Calculated properties

formula; space group; system; functional; minimum Sc–As interatomic distance in charge state 0 [Å]; displacement of Sc from the lattice site in charge state 0 [Å]
ordered AlSb₀.₇₅As₀.₂₅; P4̄3m, #215; scandium-on-aluminum substitution (ScAl), chemically ordered alloy; r2SCAN+rVV10; 2.63; 0.15